Calculated properties

Q: What does r2SCAN meta-GGA give for Ca(OH)Br (P63mc)?
A: The formation energy per atom is -2.19 eV per atom.

Task: estimate the r2SCAN meta-GGA result for Cs2CaSnF6 (Fm-3m).
Answer: formation energy per atom -3.15 eV per atom

Task: estimate the r2SCAN meta-GGA result for Yb2MgOsO6 (R-3).
Answer: formation energy per atom -2.62 eV per atom

Q: What does r2SCAN meta-GGA give for Mg4VRh5 (P4/mmm)?
A: The formation energy per atom is -0.49 eV per atom.